Simulation summary

- (010) GaZnAgTe₃ surface (space group No. 8), t_film = 6.5 Å: AM05 ionization potential 4.99 eV
- BiSb3Se4Te2 (space group Cm), sheet, 3 layers: HSE03 (remark: doubtful: the result may owe much to the strain of another method's geometry) theoretical smallest direct gap 0.932 eV
- Co2AgSn4 (space group R-3m), (10-11) surface, 10.7 Å film: HSE06 work function 4.40 eV
- TaNbAu4 (space group Cmmm): r2SCAN+SOC density of states within about 0.4 eV of the Fermi level 0.309 states/eV per atom, energy of mixing from NbAu2 and TaAu2 in the P6/mmm structure -3.211 meV/atom
- TiNi2Al (space group Fm-3m), (110) surface, 4.1 Å film: WC work function 4.34 eV
- VTa2NbC4 (space group R-3m): PET-MAD-S 1.6 (machine-learned potential) volume 10.6 Å³/atom
- W₃Li₄Na₂O₁₂ (space group No. 2): PBEsol static dielectric constant 5.1
- SnLiRbBr₅Cl (space group No. 1): PBEsol formation energy -1.29 eV/atom